## Ni5BeB2 (I4/mcm)
r²SCAN results
formation energy per atom: -0.3 eV per atom